Simulation summary

m-HfO2(001), bare and reconstructed, then with O replaced by 2 F at 5.7 per nm², recoil ejection of HfF4 from the surface, outward normal recoil on the HfF4 moiety as a whole, bridging ligands shared with neighbours included, surface coordination 3 Hf-O/3 F-Hf, Hf 1.69 Å down from the highest atom, 1.06 nm² surface cell, 0 K
functional: HSE06 on r²SCAN geometries
remark: not checked against measurements
frozen-geometry removal energy E_rem of neutral HfF4: 10.28 eV

a free-standing (0001) film of 7 cation layers cut from wurtzite (P63mc) AlN, 2×2 cell, with 3 × (OH⁻ added on the positive face and H⁺ added on the negative face), doped with 1 Sc for Al per 33 Å² cell, dopants in the outermost cation layer at the polarization's negative face
functional: r²SCAN+rVV10
remark: not checked against measurements; sensitive to the arrangement of H; the k-mesh can miss a band edge
IE (positive polar face): 5.37 eV
IE of the P⁻ face: 3.60 eV
electron affinity of the positive polar surface: 2.55 eV
electron affinity (EA) on the face with negative polarisation charge: 0.78 eV
calculated band gap E_g (counting any surface states): 2.82 eV

diffusion of the pair of substitutional S and a vacancy on Al sites along the (112)[1-10] symmetric tilt grain boundary in θ-CuAl2
functional: PBEsol
remark: not checked against measurements; the defect's lowest form includes an antisite, and might come apart; a path might leave an antisite behind; a lower path may exist
migration barrier E_m, [1-10] direction: 1.25 eV
migration barrier E_m, [11-1] direction: 1.25 eV
excess migration barrier over bulk for the easiest direction: 0.39 eV
migration barrier in the easiest direction minus the bulk's, plus the segregation energy: -0.71 eV

wurtzite zinc(II) oxide (P63mc), Cu_{Zn}–In_{Zn} center, charge +1, spin 1/2, about C1 symmetry, nucleus: Cu with 4 O at 1.91 to 2.14 Å, part of the defect and with the most spin
functional: HSE06
remark: transition-metal guests' couplings missed their lab check; much of the isotropic part may be the PAW potential's error; the orbital term is left out, and may be large
copper-63 hyperfine interaction along the principal axis of weakest coupling: 7.93 MHz
intermediate-magnitude principal value of the ⁶³Cu hyperfine tensor: 133 MHz
⁶³Cu hyperfine A-tensor eigenvalue with the largest absolute value: -790 MHz
⁶³Cu Fermi contact term due to core polarisation: -242 MHz

HCHO(ads) on PF3-precovered Ir(111) with a PF3 areal density of 2.9 × 10^14 cm⁻², lateral cell area: 1.03 nm²
functional: optB88-vdW//rev-vdW-DF2
remark: the same calculation in rev-vdW-DF2 missed its lab check on clean surfaces
E_ads (negative if bound): -1.07 eV

bare VN(100), recoil ejection of V from the surface, kick along the outward normal to the V atom, which has 5 V-N bonds to the surface and lies 0.33 Å below the highest atom, 0.67 nm² cell at 0 K, one trajectory after a recoil of 8.125 eV
functional: r²SCAN molecular dynamics
normal kinetic energy of the V atom at 9.58 fs: 7.35 eV
normal kinetic energy of the V atom at 20.09 fs: 6.38 eV
normal kinetic energy of the V atom at 29.65 fs: 4.98 eV
normal kinetic energy of the V atom at 43.39 fs: 3.00 eV
normal kinetic energy of the V atom at 60.09 fs: 1.74 eV
normal kinetic energy of the V atom at 82.55 fs: 1.09 eV

cubic Rh (metallic rhodium) (Fm-3m), brittle cleavage on a (111) plane containing an interstitial boron layer, 4.0 B atoms/nm² (1 per 4 primitive surface cells), charge-neutral supercell, cleaved between atomic layers 2.19 Å apart
functional: RPBE on rescaled r²SCAN geometries
remark: not checked against measurements; may be of another magnetic state
change in rigid work of separation per B atom relative to the pure crystal: 0.27 eV
maximum traction under rigid separation (estimated at the r2SCAN peak-traction opening): 30.1 GPa
relative shift of the maximum traction from the pure-crystal value, estimated at the opening of maximum traction in r2SCAN: 1.2 %

reaction MoH2Cp2* → MoH2(Cp)* + (Cp)* on Mo(110) precovered with 1.7 (Cp) per nm², lateral cell area: 1.75 nm²
functional: rev-vdW-DF2
remark: this method missed its lab check on clean surfaces' barriers; the clean surface was searched harder than the layer
transition-state destabilization relative to the clean surface, both energies referenced to the gas (positive = less stable): 0.46 eV

CH3CH2I(ads) → CH2CH2I(ads) + H(ads) on Ru(0001) with 0.6 nm⁻² of preadsorbed para-cymene, 1.59 nm² cell, cymene: p-cymene
functional: rev-vdW-DF2
remark: this method missed its lab check on clean surfaces' barriers; the saddle is mainly another motion than the bond's breaking; a reactant or product has no intact minimum; further bonds break past the saddle
energy barrier for the surface reaction from the adsorbed initial state: 0.19 eV

hydroxylated (0001) slab of hexagonal La2O3 (OH coverage: 10.0 nm⁻²), C atom (in C6H16N2Zr; bonded to 2 H, N and C; one of 2 alike) of the adsorbed product of the step O-H* + O-Zr(NEtMe)3* → (O)2Zr(NEtMe)2* + HNEtMe (earlier: Zr(NEtMe)4 binds at O-H and loses NEtMe as HNEtMe), 0.83 nm⁻² coverage
functional: r²SCAN ΔSCF on r²SCAN+rVV10 geometries
remark: its lab check passed, but had no case like this; one of several forms of this termination; the surface is metastable, as it has a lower form; the product may have lower forms; a little less sure, as it converged slowly
C 1s BE (vs. E_vac of the adsorbate-free surface, one-point calibration to experiment): 289.13 eV

pristine Co(0001) slab, band of the twist of CH2 bonded to C and S (mixed with the rock of CH3 bonded to C; the lower in wavenumber of 2 such; one mode per cell) at the reacting site after the step EtSH → SEt* + H* (EtSH dissociates at a bond to H), A_cell = 0.8 nm²
functional: rev-vdW-DF2
remark: not checked against measurements; the product may have lower forms
infrared intensity per cell for polarization perpendicular to the surface: 0.2 km/mol

(101)-oriented α-cristobalite SiO2 with a single-silanol surface concentration of 4.9 × 10¹⁴ cm⁻², C atom (in C6H13O3V; bonded to H, O and 2 C) of the adsorbed product of the step O-VO(OiPr)2* + H → O-VO(OiPr)(OCMe2)* + H2 (earlier: VO(OiPr)3 binds at O-H and loses OiPr as iPrOH), 0.61 nm⁻² coverage
functional: r²SCAN on r²SCAN+rVV10 geometries
remark: the product may have lower forms
Bader effective charge of carbon in the ground state: 0.56 e
q_Bader(C) with the core hole (hole charge included): -0.55 e
adsorbate's uptake of Bader electrons in response to core ionisation (overstates the charge transfer): 0.11

4H-carborundum, B_{Si}–F_{C} center, 4H polytype, charge +1, spin 1/2, on the hexagonal site of Si and the quasi-cubic site of C, about C1 symmetry, nucleus: Si with 3 C at 1.84 to 1.85 Å, with the most spin
functional: DD-PBE0 on HSE06 geometries
remark: this charge is never the stable one
Voronoi spin population of the atom: 0.389 electrons

amorphous HfO2 on amorphous In3GaZn2O8, In atom (bonded to 5 O at 2.04 to 2.34 Å; 2.2 Å from the defect's centre; 3.1 Å into the amorphous In3GaZn2O8 from the interface) at an O vacancy (charge +2; 4.0 Å into the amorphous In3GaZn2O8 from the interface) in a stack
functional: HSE06 ΔSCF
remark: atoms' shifts narrowly missed their lab check; one small model of the interface; atoms move off their sites; the defect has rebonded away from its first site
ΔBE (In 3d, same atom, with defect minus without): 0.53 eV

reaction CNH2* → NH2* + C* on Al-terminated D023-ZrAl3(110)
functional: RPBE//rev-vdW-DF2
energy barrier for the surface reaction from the adsorbed initial state: 0.87 eV

amorphous mixed oxide of indium, gallium and zinc in the atomic proportions 1:4:1, O atom (neighbours Ga at 1.86 Å (which has 4 O), Ga at 1.90 Å (4 O), Ga at 2.03 Å (5 O); 2.52 Å from the defect) at an O vacancy (charge +2; the missing O was bonded to 1 In and 2 Ga; nearest metals Ga at 2.6 Å, In at 2.6 Å, Ga at 2.8 Å, Ga at 3.0 Å and Ga at 3.2 Å)
functional: HSE06 ΔSCF on r²SCAN geometries
remark: not checked against measurements; a learned potential made the glass; without the cell's charged background, about 0.2 eV higher per unit of positive charge
XPS chemical shift ΔE_b of the O 1s level relative to its mean in the defect-free film: 0.55 eV

α-aluminium oxide, point defect Mo_{i}, spin-polarized, total moment 1 μB at charge state +1 and 0 μB at charge state 0
functional: r2SCAN
remark: such barriers missed their lab check, and real ones can be far lower
classical e⁻ capture barrier (CCD curve crossing, q_initial = +1): 0.17 eV
electron capture barrier from Marcus theory (initial charge state +1): 0.16 eV

HfZrO4 (hafnium zirconate) (Pc), Mg_{Hf}–Sc_{Hf} center, ordered alloy, ground-state structure in each charge state
functional: r2SCAN
remark: the pair may not be bound; its two charges lie on unlike sites or axes; not checked against measurements
(1-/3-) defect level above the top of the valence band: 0.81 eV
∂(ε(-1/-3) − E_VBM)/∂P: 4 meV/GPa
pressure coefficient of E_C − ε(-1/-3): 9 meV/GPa

the reaction Ni(EtCp)2* → Ni(EtCp)* + (EtCp)* on Ni/Si-terminated NiSi(111) precovered with 2.6 N(CH3)2 per nm², 1.54 nm² cell
functional: optB88-vdW//rev-vdW-DF2
remark: the same calculation in rev-vdW-DF2 missed its lab check on clean surfaces' barriers; a lower path may have been missed; only an estimate, as no saddle converged
energy barrier for the surface reaction from the adsorbed initial state: 1.40 eV

(111)-oriented germanium in which every top surface atom carries one H atom, etch step (*Ge)GeH(OH)2 → *GeH + Ge(OH)2(g) (Ge(OH)2 leaving), 1.25 nm² slab model
functional: r²SCAN+rVV10
remark: not checked against measurements
ΔE (adsorbed products, before desorption): 0.65 eV

zircon-type hafnium orthosilicate, La_{Hf}–Si_{Hf} center, charge -2, spin 1/2, about C1 symmetry, nucleus: Si with 3 O at 1.71 to 1.77 Å, part of the defect and with the most spin
functional: HSE06
remark: the isotropic part lacks core polarization
²⁹Si Fermi contact term: -2477 MHz
silicon-29 dipolar hyperfine coupling constant (A∥ − A_iso)/2: -51.6 MHz

bare m-ZrO2(-111) surface, Si atom (bonded to 3 H and Si, and to O of the surface) of intact adsorbed Si2H6, 0.75 nm⁻² coverage
functional: PBEsol ΔSCF on r²SCAN+rVV10 geometries
remark: not checked against measurements; at best metastable, as a reacted form is lower
Si 2p3/2 binding energy minus that of Si bonded to 3 H and Si in gaseous Si2H6: -1.06 eV

argutite (germanium oxide), point defect Pd_{Ge}, spin-polarized, total moment 0 μB at charge state 0 and 1 μB at charge state -1
functional: HISS
remark: such barriers missed their lab check, and real ones can be far lower
electron capture barrier from Marcus theory (initial charge state 0): 0.07 eV
ΔE_b for hole capture, q = -1 (classical, from potential energy curves along the configuration coordinate): 1.12 eV
Marcus barrier for hole capture in charge state -1: 0.89 eV

substitutional Ru at a top-layer Si site of the Si/Ti-terminated Ti5Si3(0001) surface
functional: rev-vdW-DF2
remark: this method missed its lab check on pure metals
formation energy of substitutional Ru on the Si site (referenced to the elemental solids): 1.16 eV